First-principles data

With MACE-MPA-0 (machine-learned potential), we obtain for pyrite-type PbO2 (-0.5% (001) biaxial strain) an E(ε) − E(0) of 0.461 meV atom⁻¹ and a ⟨σ_∥⟩ (tension positive) of -1.091 GPa.
Calculations on CsNa4Cl5 (space group Immm) with HSE yield a computed minimum direct energy gap of 5.939 eV.
With r²SCAN, we obtain for tetragonal AlIrCoTi (space group P4222, tetragonal) a volume of 13.5 A^3/atom.
Calculations on trigonal Sn2InAuCu (space group P3m1, trigonal) with DFT-LDA yield a volume of 21.3 A^3/atom.